crystal	case	theory	remark	log10 of the net rate per site in s⁻¹ at 150 °C, for this reaction in the absence of competing ones	log10 of the net rate per site in s⁻¹ at 250 °C, for this reaction in the absence of competing ones	log10 of the net rate per site in s⁻¹ at 350 °C, for this reaction in the absence of competing ones
amorphous SiO2 with 4.1 OH per nm²	reaction [CH3O3S]* + Ru(tmm)(CO)3 → [CH3O3S]Ru(tmm)(CO)2* + CO (Ru(tmm)(CO)3 = tricarbonyl(trimethylenemethane)ruthenium) at a full inhibitor layer of methanesulfonic acid (bound by MeSO3H + OH* → CH3SO3* + H2O; 3.4 per nm²), 1.45 nm² cell, gas at 10 Pa	transition-state theory on optB88-vdW//r2SCAN+rVV10	not checked against measurements; from a constrained structure, not a true saddle; one patch of a glass that a learned potential made; the slab has a lower form; with estimated vibrations	-20.0	-16.5	-14.1